With DFT (r2SCAN), we obtain for the (010) surface of LaNiIn4 (space group Cmcm) (no spin) a surface energy of 0.88 J/m2.
With DFT-PBE, we obtain for the (20-21) surface plane of ZrMoP (zirconium molybdenum phosphide) (space group P-62m) a surface energy of 2.22 J/m2.
With optB86b-vdW, we obtain for BiICl2 (11-2) (space group C2/m) a surface energy of 0.22 J/m2.
Calculations on Heusler InCu2La (110) with DFT-PBE yield a surface energy of 0.96 J/m2.
Calculations on the (001) surface of LaRhGe (space group Pmmn) with r2SCAN+rVV10 yield a surface energy of 0.67 J/m2.
Calculations on the (001) surface plane of Ba3Mo4Ir2P6 (barium molybdenum iridium phosphide) (space group I4/mmm) with DFT-PBE yield a surface energy of 0.60 J/m2.
Calculations on the (0001) surface plane of MgGaB3 (magnesium gallium boride) (space group R-3m) with DFT (r2SCAN) yield a surface energy of 0.52 J/m2.
With DFT-PBE, we obtain for the (10-10) surface plane of PaB2 (protactinium boride) (space group P6/mmm) a surface energy of 2.73 J/m2.
With r2SCAN+rVV10, we obtain for the (111) surface plane of CaPdBi intermetallic (space group F-43m) a surface energy of 0.96 J/m2.
With DFT-PBE, we obtain for the (111) surface plane of LiYSn intermetallic (space group F-43m) a surface energy of 0.74 J/m2.
Calculations on the (101) surface plane of CsNiAs (cesium nickel arsenide) (space group Pnma) with DFT (r2SCAN) yield a surface energy of 0.27 J/m2.
With DFT (r2SCAN), we obtain for the (210) surface plane of Rh2Si (rhodium silicide) (space group Pnma) a surface energy of 1.95 J/m2.
With r2SCAN+rVV10, we obtain for the (001) surface plane of BaPtCd intermetallic (space group P4/nmm) a surface energy of 0.47 J/m2.
Calculations on the (001) surface of SrPd2As2 (space group P4/mmm) (another cut) with DFT (r2SCAN) yield a surface energy of 0.82 J/m2.
With DFT-PBE, we obtain for the (101) surface of ScGa2 (space group Imma) a surface energy of 1.27 J/m2.
Calculations on the (10-12) surface plane of Zr2PbC (zirconium lead carbide) (space group P63/mmc) with r2SCAN+rVV10 yield a surface energy of 1.91 J/m2.
With r2SCAN+rVV10, we obtain for Nb3BS (010) (space group Cmcm) a surface energy of 0.34 J/m2.
With r2SCAN+rVV10, we obtain for the (111) surface plane of ThP2 (thorium phosphide) (space group Pnma) a surface energy of 1.11 J/m2.
Calculations on the (100) surface of Ba3GeO (space group Pnma) with r2SCAN+rVV10 yield a surface energy of 0.58 J/m2.
Calculations on monoclinic AlGaO3 (100) (space group C2/m) with DFT (r2SCAN) yield a surface energy of 0.84 J/m2.
Calculations on NbAsS2 (0001) (space group R-3m) with r2SCAN+rVV10 yield a surface energy of 0.19 J/m2.
With r2SCAN+rVV10, we obtain for the (110) surface plane of ScRu2Sb (scandium ruthenium antimonide) (space group Fm-3m) a surface energy of 2.13 J/m2.
Calculations on the (110) surface plane of Ni3VS4 (nickel vanadium sulfide) (space group P-43m) (alternative termination, non-spin-polarized) with DFT-PBE yield a surface energy of 0.56 J/m2.
With DFT (r2SCAN), we obtain for the (112) surface plane of ZrIr4AuAl2 intermetallic (space group P4/mmm) a surface energy of 2.16 J/m2.
With r2SCAN+rVV10, we obtain for the (100) surface plane of LiRhBi intermetallic (space group Pnma) a surface energy of 0.62 J/m2.
With r2SCAN+rVV10, we obtain for the (311) surface of Ru2TiSi (space group Fm-3m) a surface energy of 3.48 J/m2.
Calculations on the (10-11) surface of Ni6Co3S8 (space group R-3m) (no spin) with DFT-PBE yield a surface energy of 0.63 J/m2.
With DFT (r2SCAN), we obtain for the (201) surface of K7CuSc8Cl16F16 (space group Fmm2) a surface energy of 0.39 J/m2.
Calculations on the (311) surface plane of YCuSb (yttrium copper antimonide) (space group F-43m) with DFT (r2SCAN) yield a surface energy of 0.84 J/m2.
With DFT (r2SCAN), we obtain for the (110) surface plane of LiMgPtSn intermetallic (space group F-43m) a surface energy of 0.92 J/m2.
With r2SCAN+rVV10, we obtain for the (131) surface plane of Lu3InSe6 (lutetium indium selenide) (space group C2/m) a surface energy of 0.57 J/m2.
With DFT (r2SCAN), we obtain for the (110) surface of CaPaRu2 (space group Fm-3m) a surface energy of 0.98 J/m2.